Simulation summary

According to GGA-PBEsol, a two-dimensional structure of Ga₃In₃S₃TeSe₂ has an enthalpy of formation of -0.49 eV atom⁻¹.
According to GGA-PBE, Sb₂Sn₂O₇ [Fd-3m] has an enthalpy of formation of -1.29 eV atom⁻¹.
According to PET-OMAD-S (machine-learned potential), a two-dimensional structure of BiSbTeSe₂ has an enthalpy of formation of -0.23 eV atom⁻¹.
According to MACE-MPA-0 (machine-learned potential), LuYO₃ [R32] has an enthalpy of formation of -3.74 eV atom⁻¹.
At the rSCAN level, GaAl4P3As2 [Imm2] (remark: doubtful: it includes the strain energy of another functional's geometry) shows an enthalpy of formation of -0.67 eV atom⁻¹.
According to SevenNet-0 (machine-learned potential), ordered Al₀.₂₅In₀.₇₅ [Pm-3m] has an enthalpy of formation of 0.12 eV atom⁻¹.
According to GGA-PBEsol, ordered TiSi₀.₅Ge₀.₅ [Pmma] has an enthalpy of formation of -0.43 eV atom⁻¹.
At the r²SCAN level, ordered Zr₀.₅Ti₀.₅Si [Pmc2₁] shows an enthalpy of formation of -0.85 eV atom⁻¹.
According to SevenNet-l3i5 (machine-learned potential), Ni₇Pd₂Fe₂Mn [Pm] has an enthalpy of formation of -0.06 eV atom⁻¹.
At the GGA-PBE level, Zr₄CN₃ [Pm-3m] shows an enthalpy of formation of -1.56 eV atom⁻¹.
At the r2SCAN+rVV10 level, In₄N₃Cl₃ [Cm] (remark: doubtful: it includes the strain energy of another functional's geometry) shows an enthalpy of formation of -0.35 eV atom⁻¹.
At the GGA-PBE level, Nb₂Y₃La₃O₁₄ [C2] (remark: doubtful: it includes the strain energy of another functional's geometry) shows an enthalpy of formation of -3.34 eV atom⁻¹.
At the WC level, Ag₆Ca₆SbAsP₄ [P-6] (remark: doubtful: it includes the strain energy of another functional's geometry) shows an enthalpy of formation of -0.82 eV atom⁻¹.
At the GGA-PBE level, In5P3As2 [I-4m2] (remark: doubtful: it includes the strain energy of another functional's geometry) shows an enthalpy of formation of -0.23 eV atom⁻¹.
According to LDA, Pb₃SnSe₂Te₂ [I4/mmm] has an enthalpy of formation of -0.39 eV atom⁻¹.
At the GGA-PBEsol level, ordered Ta₁.₅Nb₀.₅O₅ [Pm] shows an enthalpy of formation of -2.83 eV atom⁻¹.